Simulation summary

SevenNet-l3i5 (machine-learned potential) predicts that GaCu2Mg (#123) (remark: doubtful: it relaxed to a cell whose proportions differ from the given one's by over 8%) has a heat of formation of -0.14 eV atom⁻¹.

PET-OMat-S (machine-learned potential) gives Zn4Ca3BaGe4 (#12) a heat of formation of -0.50 eV atom⁻¹.

MS1 predicts that Al2TaTi (#65) has a heat of formation of -0.34 eV atom⁻¹.

LDA gives Cu5Cd2O7 (#160) (remark: doubtful: it includes the strain energy of another functional's geometry) a heat of formation of -0.78 eV atom⁻¹.

RPA@r²SCAN gives In2S2BrI (#8) a heat of formation of -0.84 eV atom⁻¹.

rev-vdW-DF2 gives Sn3ZnSr (#107) a heat of formation of -0.28 eV atom⁻¹.

PET-OMat-S (machine-learned potential) predicts that HgMg2BN3 (#194) has a heat of formation of -0.39 eV atom⁻¹.

PBEsol gives InAg2Lu (#139) a heat of formation of -0.35 eV atom⁻¹.

PET-OMat-S (machine-learned potential) predicts that InZnBa (#12) (remark: doubtful: it relaxed to a cell whose proportions differ from the given one's by over 8%) has a heat of formation of -0.34 eV atom⁻¹.

MACE-MPA-0 (machine-learned potential) predicts that Rb2V2Br5Cl (Amm2) (remark: not the ground state) has a heat of formation of -1.41 eV atom⁻¹.

SevenNet-0 (machine-learned potential) predicts that Mg2Pt3As (R-3m) has a heat of formation of -0.62 eV atom⁻¹.

PBEsol predicts that Ni3C (R-3c) has a heat of formation of 0.01 eV atom⁻¹. In experiments on Ni3C (hexagonal, R-3c), the formation enthalpy is 36 kJ/mol (298 K).